| crystal | functional | remark | result |
|---|---|---|---|
| junction between In0.5Al0.5As0.9375P0.0625 and In0.75Al0.25As0.125P0.875, pseudomorphic on InP(001) | HSE06+SOC | - | conduction band offset ΔEc (positive if lower in In0.5Al0.5As0.9375P0.0625) 0.028 eV; valence band offset ΔEv (positive if lower in In0.75Al0.25As0.125P0.875) 0.157 eV; calculated bandgap of In0.5Al0.5As0.9375P0.0625 1.471 eV; calculated bandgap of In0.75Al0.25As0.125P0.875 1.656 eV |
| junction between ZnTe0.6875S0.3125 and MgS, pseudomorphic on ZnSe(001) | HSE06+SOC | - | conduction band offset ΔEc (positive if lower in ZnTe0.6875S0.3125) 0.271 eV; valence band offset ΔEv (positive if lower in MgS) 2.594 eV; calculated bandgap of ZnTe0.6875S0.3125 1.674 eV; calculated bandgap of MgS 4.539 eV |
| Al0.8125Ga0.1875As0.125P0.875/GaP on GaP(001) | HSE06+SOC | - | conduction band offset ΔEc (positive if lower in Al0.8125Ga0.1875As0.125P0.875) 0.490 eV; valence band offset ΔEv (positive if lower in GaP) -0.359 eV; calculated bandgap of Al0.8125Ga0.1875As0.125P0.875 2.087 eV; calculated bandgap of GaP 2.218 eV |
| junction between In0.625Ga0.375As0.125P0.875 and In0.4375Al0.125Ga0.4375As0.5P0.5, pseudomorphic on GaAs(001) | HSE06+SOC | - | conduction band offset ΔEc (positive if lower in In0.625Ga0.375As0.125P0.875) 0.078 eV; valence band offset ΔEv (positive if lower in In0.4375Al0.125Ga0.4375As0.5P0.5) -0.109 eV; calculated bandgap of In0.625Ga0.375As0.125P0.875 1.579 eV; calculated bandgap of In0.4375Al0.125Ga0.4375As0.5P0.5 1.548 eV |
| Si0.9375Ge0.03125Sn0.03125/Si0.75Ge0.25 on Si0.75Ge0.25(110) | HSE06+SOC | - | conduction band offset ΔEc (positive if lower in Si0.9375Ge0.03125Sn0.03125) 0.083 eV; valence band offset ΔEv (positive if lower in Si0.75Ge0.25) -0.073 eV; calculated bandgap of Si0.9375Ge0.03125Sn0.03125 1.025 eV; calculated bandgap of Si0.75Ge0.25 1.035 eV |
| GaAs0.5P0.375Sb0.125/Al0.75Ga0.25As on GaAs(001) | HSE06+SOC | - | conduction band offset ΔEc (positive if lower in GaAs0.5P0.375Sb0.125) 0.042 eV; valence band offset ΔEv (positive if lower in Al0.75Ga0.25As) 0.542 eV; calculated bandgap of GaAs0.5P0.375Sb0.125 1.377 eV; calculated bandgap of Al0.75Ga0.25As 1.961 eV |
| Hg0.625Cd0.375Se/Hg0.6875Mg0.3125Se on GaSb(001) | HSE06+SOC | - | conduction band offset ΔEc (positive if lower in Hg0.625Cd0.375Se) 0.270 eV; valence band offset ΔEv (positive if lower in Hg0.6875Mg0.3125Se) 0.144 eV; calculated bandgap of Hg0.625Cd0.375Se 0.292 eV; calculated bandgap of Hg0.6875Mg0.3125Se 0.707 eV |
| junction between MgS and GaSb0.1875As0.8125, pseudomorphic on GaAs(110) | HSE06+SOC | this method failed a lab check: barrier for electrons | conduction band offset ΔEc (positive if lower in MgS) -0.498 eV |
| junction between Hg0.0625Zn0.9375S0.6875Te0.3125 and MgS, pseudomorphic on GaAs(001) | HSE06+SOC | - | conduction band offset ΔEc (positive if lower in Hg0.0625Zn0.9375S0.6875Te0.3125) 0.582 eV; valence band offset ΔEv (positive if lower in MgS) 2.032 eV; calculated bandgap of Hg0.0625Zn0.9375S0.6875Te0.3125 1.919 eV; calculated bandgap of MgS 4.534 eV |
| junction between CdTe and Hg0.5625Zn0.125Mg0.3125Te, pseudomorphic on CdTe(001) | HSE06+SOC | - | conduction band offset ΔEc (positive if lower in CdTe) -0.399 eV; valence band offset ΔEv (positive if lower in Hg0.5625Zn0.125Mg0.3125Te) -0.115 eV; calculated bandgap of CdTe 1.266 eV; calculated bandgap of Hg0.5625Zn0.125Mg0.3125Te 0.752 eV |
| junction between GaP0.5As0.5 and Ga0.8125Al0.1875P, pseudomorphic on GaP(001) | HSE06+SOC | - | conduction band offset ΔEc (positive if lower in GaP0.5As0.5) -0.087 eV; valence band offset ΔEv (positive if lower in Ga0.8125Al0.1875P) 0.504 eV; calculated bandgap of GaP0.5As0.5 1.816 eV; calculated bandgap of Ga0.8125Al0.1875P 2.233 eV |
| Zn0.5Cd0.5S0.125Se0.125Te0.75/MgS0.4375Te0.5625 on GaSb(001) | HSE06+SOC | - | conduction band offset ΔEc (positive if lower in Zn0.5Cd0.5S0.125Se0.125Te0.75) 0.714 eV; valence band offset ΔEv (positive if lower in MgS0.4375Te0.5625) 0.722 eV; calculated bandgap of Zn0.5Cd0.5S0.125Se0.125Te0.75 1.457 eV; calculated bandgap of MgS0.4375Te0.5625 2.893 eV |
| junction between InP0.5625As0.4375 and Ga0.375In0.625As, pseudomorphic on InP(001) | HSE06+SOC | - | conduction band offset ΔEc (positive if lower in InP0.5625As0.4375) -0.171 eV; valence band offset ΔEv (positive if lower in Ga0.375In0.625As) -0.190 eV; calculated bandgap of InP0.5625As0.4375 0.896 eV; calculated bandgap of Ga0.375In0.625As 0.536 eV |
| junction between Al0.8125Ga0.1875As0.0625Sb0.9375 and Ga0.875Al0.125Sb, pseudomorphic on GaSb(110) | HSE06+SOC | - | conduction band offset ΔEc (positive if lower in Al0.8125Ga0.1875As0.0625Sb0.9375) -0.365 eV; valence band offset ΔEv (positive if lower in Ga0.875Al0.125Sb) -0.346 eV; calculated bandgap of Al0.8125Ga0.1875As0.0625Sb0.9375 1.424 eV; calculated bandgap of Ga0.875Al0.125Sb 0.714 eV |
| junction between AlSb0.625As0.375 and Al0.1875Ga0.8125As0.75Sb0.25, pseudomorphic on InP(001) | HSE06+SOC | - | conduction band offset ΔEc (positive if lower in AlSb0.625As0.375) -0.427 eV; valence band offset ΔEv (positive if lower in Al0.1875Ga0.8125As0.75Sb0.25) -0.115 eV; calculated bandgap of AlSb0.625As0.375 1.414 eV; calculated bandgap of Al0.1875Ga0.8125As0.75Sb0.25 0.872 eV |
| junction between β-In0.5Al1.5O3 and β-Ga1.25Al0.75O3, pseudomorphic on β-Ga2O3(010) | a dielectric-dependent hybrid+SOC | - | conduction band offset ΔEc (positive if lower in β-In0.5Al1.5O3) -0.042 eV; calculated bandgap of β-In0.5Al1.5O3 6.079 eV; calculated bandgap of β-Ga1.25Al0.75O3 5.781 eV |